{"compound": "gaseous WO2", "method": "ωB97M(2)//PBE0-D3(BJ)", "energy of the triplet relative to the broken-symmetry singlet [kJ/mol]": 24.8}